formula; space group; system; method; remark; result
alpha-quartz silicon(IV) oxide; -; substitutional Ga on the Si site, sublattice concentration 1/9; r2SCAN; -; "total spin magnetic moment of the cell 1 Bohr magnetons; maximum site-projected spin moment 0.193 Bohr magnetons"
In7PAs6; R3; substitutional Pb on the In site (site 1 of 3), sublattice concentration 1/14; HSEsol; doubtful; "total spin magnetic moment of the cell 0.247 Bohr magnetons; maximum site-projected spin moment 0.024 Bohr magnetons"
ordered Sn0.5Si0.5C; P3m1; neutral Sn monovacancy (site 1 of 3), supercell of 36 atoms; PBEsol; doubtful: the moment doesn't fit the electron count, so bands are partly filled on this k-mesh; "total spin magnetic moment of the cell 2.25 Bohr magnetons; maximum site-projected spin moment 0.209 Bohr magnetons"
GaSe; -; neutral Ga vacancy in a sheet, 64-atom cell; PBE; -; "total spin magnetic moment of the cell 1 Bohr magnetons; maximum site-projected spin moment 0.126 Bohr magnetons"
WTeO6; R-3; substitutional Ta on the Te site, +1% biaxial strain in the (0001) plane (indexed on the ordered cell), 1 in 4; mBJ; -; "total spin magnetic moment of the cell 1 Bohr magnetons; maximum site-projected spin moment 0.092 Bohr magnetons"
AlPS2Se2; P-4; neutral P monovacancy, supercell of 24 atoms; r²SCAN+rVV10; doubtful; total spin magnetic moment of the cell 0.999 Bohr magnetons
GaSc5N6; P-3m1; C substituting for N (site 3 of 3), 16.7% C; LDA; doubtful; "total spin magnetic moment of the cell 0.190 Bohr magnetons; maximum site-projected spin moment 0.073 Bohr magnetons"
KLiAgI3; Pmm2; neutral Li vacancy, 24-atom cell; PBE; doubtful: the moment doesn't fit the electron count, so bands are partly filled on this k-mesh; "total spin magnetic moment of the cell 0.770 Bohr magnetons; maximum site-projected spin moment 0.054 Bohr magnetons"
beta-manganese(II) pyrovanadate; C2/m; neutral O monovacancy (2-fold site), supercell of 33 atoms; r2SCAN; not the ground state; "total spin magnetic moment of the cell 32 Bohr magnetons; maximum site-projected spin moment 3.901 Bohr magnetons"
HgCd2S2Se; P3m1; substitutional Cu on the Cd site (next to 1 S and 3 Se), sublattice concentration 1/8; PBEsol; doubtful; "total spin magnetic moment of the cell 0.444 Bohr magnetons; maximum site-projected spin moment 0.124 Bohr magnetons"
Li2TaNbO6; R3; Mg substituting for Li (site 1 of 2), 1 in 8; PBE; doubtful; "total spin magnetic moment of the cell 0.229 Bohr magnetons; maximum site-projected spin moment 0.046 Bohr magnetons"
ScInGa2O6; R3; substitutional Pb on the In site, sublattice concentration 1/4; r2SCAN; -; "total spin magnetic moment of the cell 1 Bohr magnetons; maximum site-projected spin moment 0.210 Bohr magnetons"
ordered Hf0.25Ti0.75O2; P2; neutral Ti monovacancy (site 2 of 3), supercell of 24 atoms; PBE; doubtful; "total spin magnetic moment of the cell 4.001 Bohr magnetons; maximum site-projected spin moment 0.592 Bohr magnetons"
ordered WS1.5Se0.5; P3m1; substitutional Bi on the W site (next to 6 S), sublattice concentration 1/8; HSE06; doubtful; "total spin magnetic moment of the cell 0.500 Bohr magnetons; maximum site-projected spin moment 0.117 Bohr magnetons"
chromic anhydride (CrO3); Ama2; neutral O monovacancy (site 1 of 3), supercell of 32 atoms; r²SCAN+rVV10; -; total spin magnetic moment of the cell 2 Bohr magnetons
ordered Cd0.5Zn0.5S; P3m1; neutral Cd monovacancy (site 4 of 4), supercell of 48 atoms; SCAN; doubtful: the moment doesn't fit the electron count, so bands are partly filled on this k-mesh; "total spin magnetic moment of the cell 1.471 Bohr magnetons; maximum site-projected spin moment 0.252 Bohr magnetons"